1. ordered Hf0.5Ti0.5Se2 (Pmn21): r²SCAN computed electronic band gap 0.39 eV